First-principles data

Q: What does vdW-DF-C09 give for Ti2FeAlO6 [#25]?
A: The net magnetization is 0.55 μ_B/atom.

Q: What does SCAN give for RuPtNi2Al8 [#5] (+3.38% shear strain between [010] and [100])?
A: The density of electronic states g(E) within roughly 0.4 eV on either side of the Fermi level is 0.413 states/eV per atom.